RhIr3 in I4/mmm, (101) surface plane, Rh-terminated, with Ir beneath and, on the other side, Ir-terminated, with Ir and Ir beneath / r2SCAN / mean surface energy: 3.13 J/m² / mean tensile surface stress averaged over directions: 3.3 N/m
CaP in P-62m, interstitial H, in the growth that favours it most / r2SCAN with HSE06 band edges (remark: further charges may be stable) / formation energy with Fermi level at valence band top (charge +1): 1.03 eV / formation energy with Fermi level at valence band top (charge -1): 1.23 eV
Ga2Si2O7 in P21/c, point defect F_{O}, Wyckoff position 4e (0.3, 0.51, 0.15), at the chemical potential limit most favorable to the defect / r2SCAN with HSE06 band edges / formation energy with Fermi level at valence band top (charge +1): -2.93 eV / formation energy with Fermi level at valence band top (charge 0): 1.50 eV / formation energy with Fermi level at valence band top (charge -1): 6.81 eV
Si2N2O in Cmc21, O on N's site next to O on N's site / HSE06 (remark: shallow levels aren't counted) / highest stable charge: 2 e / lowest stable charge: -2 e
Cd2GeSiP4 in I-4, point defect H_{i} / HSE06 / transition level above valence band (+1/-1): 1.40 eV / transition level below conduction band (+1/-1): 0.68 eV
Ca2VO3 in P-3m1, (10-10) surface, ending in CaO over VO / r2SCAN+U / calculated gap at face: 0.65 eV
cotunnite HfO2 in Pnma, point defect H_{i} / r2SCAN with HSE06 band edges / transition level above valence band (+1/-1): 3.85 eV / transition level below conduction band (+1/-1): 1.13 eV
InGaAs2, interstitial copper (Cu_{i}) diffusion, ordered zinc-blende, 1+ charge state / RPA+ on HSE06's orbitals (remark: The lowest form's or the saddle's largest moves, in the smaller cell and then in HSE06, add up to over 0.8 Å, so HSE06's value is less sure; The program warned of gap_may_close) / migration barrier (within the (0 0 1) plane): 0.32 eV
ReSeS in P-1 / r2SCAN+rVV10 / energy above hull: 0.0 meV/atom / cohesive energy: 5.16 eV/atom / density: 8.34 g/cm³ / formation energy with spin-orbit coupling: -0.542 eV/atom
Ca2Ge3O8 in C2/m, (31-1) surface plane, terminated by 2 O, with Ge beneath, from the bulk band edges / HSE06 / electron affinity: 2.88 eV
YSc2N3 in P-3m1, point defect Co_{Sc}, growth conditions giving the lowest defect formation energy / r2SCAN with HSE06 band edges / formation energy with Fermi level in mid gap: 2.79 eV
Sr6SnO8 in Fm-3m, point defect Al_{Sn} / r2SCAN with HSE06 band edges (remark: further charges may be stable) / zero phonon line (electron capture at charge 0): 2.39 eV / relaxation energy (electron capture at charge 0): 1.25 eV / mean phonon energy (electron capture at charge 0): 50 meV / lower bound on the Huang Rhys factor (electron capture at charge 0): 25.0 / classical barrier to nonradiative capture (electron capture at charge 0): 0.26 eV / emission peak if radiative (electron capture at charge 0): 1.15 eV
C5H2N2O6U in C2/c / r2SCAN+rVV10 / energy above hull: 121 meV/atom / cohesive energy: 5.94 eV/atom / density: 3.69 g/cm³ / formation energy with spin-orbit coupling: -1.204 eV/atom
Cd2OS in Cm, (010) surface plane, Cd2OS-terminated, with Cd2OS beneath, from the bulk band edges / r2SCAN / electron affinity: 5.41 eV
wurtzite GaN in P63mc, As_{N}–N_{i} / r2SCAN (remark: As_N–N_i(+3) has rearranged away from the named sites) / transition level above valence band (+3/+1): 0.75 eV
Ag0.367Cu0.633GaO2 in R-3m, randomly mixed alloy / HSE06 / calculated band gap with spin-orbit coupling: 2.20 eV / least direct gap at the points calculated: 3.52 eV / calculated gap bowing: 0.48 eV